Relaxed structures from a DFT study of the aqueous cleavage of the Si-O bond of Si(OH)3-OGa(OH)2(H2O) (a cluster model of a silicate of Ga) by F⁻; 3 further explicit waters

They can include metastable forms and fragments. Learned potentials proposed many of the starting structures.

The reactants' complex (1 F, 1 Ga, 13 H, 10 O and 1 Si atoms, charge -1, singlet), relaxed in B3LYP-D4 in a continuum of water:
26
pbc="F F F"
O -1.856 -2.081 0.145
Ga -0.158 -1.963 -0.585
O 0.584 -3.463 -1.336
O 1.004 -1.376 0.853
O -0.22 -0.635 -1.851
Si 0.139 0.931 -1.918
O 1.747 1.24 -1.922
O -0.508 1.755 -0.641
O -0.47 1.489 -3.343
F 2.787 0.202 0.221
O 1.37 2.132 1.448
O -2.338 0.437 0.872
O -0.198 0.168 2.631
H -1.913 -2.722 0.87
H 0.652 -4.189 -0.697
H 0.512 -0.865 1.572
H 1.791 -0.756 0.574
H 2.237 0.87 -1.134
H -1.251 1.324 -0.144
H -0.37 2.432 -3.54
H 2.017 1.478 1.09
H 0.702 2.181 0.73
H -2.293 -0.527 0.612
H -3.276 0.665 0.951
H 0.361 0.941 2.373
H -1.051 0.334 2.17

The products' complex (1 F, 1 Ga, 13 H, 10 O and 1 Si atoms, charge -1, singlet), relaxed in B3LYP-D4 in a continuum of water:
26
pbc="F F F"
O 1.226 0.502 1.545
Ga 0.64 1.967 0.535
O 1.655 3.483 0.852
O -1.155 2.384 0.823
O 0.627 1.404 -1.252
Si -2.461 -0.386 -0.926
O -1.032 -0.511 -1.696
O -2.514 -1.32 0.4
O -2.896 1.153 -0.665
F -3.589 -0.977 -1.915
O 0.753 -2.509 -1.07
O -0.164 -1.823 1.493
O 2.927 -0.948 -0.109
H 1.573 0.76 2.412
H 2.602 3.279 0.858
H -1.391 2.385 1.763
H 0.323 -0.96 1.566
H -0.364 0.254 -1.566
H 2.389 -0.414 0.521
H -2.269 1.678 -0.069
H 1.506 1.106 -1.529
H 0.075 -1.883 -1.418
H 0.236 -2.253 0.707
H -1.643 -1.515 0.864
H 2.268 -1.543 -0.521
H 0.68 -3.314 -1.604

An intermediate (1 F, 1 Ga, 13 H, 10 O and 1 Si atoms, charge -1, singlet), relaxed in B3LYP-D4 in a continuum of water:
26
pbc="F F F"
O 3.022 0.635 -1.144
Ga 1.398 -0.224 -1.035
O 1.023 -1.516 -2.309
O 1.432 -1.187 0.674
O 0.045 0.978 -1.002
Si -1.212 1.39 -0.026
O -2.048 2.791 -0.446
O -1.731 0.375 1.237
O -0.245 2.292 1.165
F -2.351 0.457 -1.041
O -0.959 -2.234 0.923
O 1.5 0.731 2.452
O -1.606 -2.077 -1.778
H 3.751 0.011 -1.281
H 1.649 -2.255 -2.289
H 0.557 -1.679 0.816
H 1.506 -0.51 1.424
H -2.716 2.632 -1.127
H -1.368 0.641 2.095
H 0.232 3.035 0.772
H -1.209 -2.365 -0.024
H -1.344 -1.345 1.121
H 2.368 1.161 2.47
H 0.889 1.378 1.989
H -1.92 -1.167 -1.585
H -0.664 -1.948 -2.051

An intermediate (1 F, 1 Ga, 13 H, 10 O and 1 Si atoms, charge -1, singlet), relaxed in B3LYP-D4 in a continuum of water:
26
pbc="F F F"
O 3.093 0.877 -0.904
Ga 1.25 0.95 -0.925
O 0.383 0.369 -2.462
O 0.66 2.705 -0.762
O 0.565 0.017 0.605
Si 0.525 -1.764 0.775
O -1.134 -1.75 0.484
O 1.032 -1.617 2.363
O 1.617 -1.799 -0.496
F 0.526 -3.493 0.875
O -2.139 -0.065 -1.492
O -2.019 2.434 -0.265
O -1.125 1.435 2.093
H 3.368 -0.046 -0.792
H 0.72 -0.496 -2.739
H 1.086 3.163 -0.023
H -1.072 2.634 -0.482
H -1.54 -2.628 0.506
H 1.099 -2.465 2.824
H 1.865 -2.685 -0.794
H -2.172 1.566 -0.711
H -1.276 0.086 -1.955
H -1.881 -0.67 -0.761
H -1.594 1.839 1.315
H -1.783 0.869 2.525
H -0.053 0.534 1.197

An intermediate (1 F, 1 Ga, 13 H, 10 O and 1 Si atoms, charge -1, singlet), relaxed in B3LYP-D4 in a continuum of water:
26
pbc="F F F"
O -1.201 -2.468 0.121
Ga 0.397 -1.55 -0.179
O 1.927 -2.437 0.412
O 0.486 -1.175 -2.01
O 0.302 -0.089 0.922
Si 0.154 1.518 0.838
O -0.715 2.271 2.05
O 0.64 2.366 -0.518
O -1.541 1.411 -0.079
F 1.67 1.834 1.637
O -1.319 0.676 -2.605
O -3.047 -0.629 0.699
O 3.504 -0.332 1.317
H -1.413 -3.1 -0.582
H 2.291 -3.03 -0.261
H -0.913 1.355 -3.163
H 1.379 -0.91 -2.274
H -0.169 2.517 2.81
H 1.557 2.671 -0.464
H -2.14 0.691 0.285
H -1.458 1.202 -1.06
H -0.605 -0.014 -2.461
H -2.406 -1.371 0.497
H -3.205 -0.68 1.653
H 2.84 0.374 1.431
H 2.986 -1.103 0.984
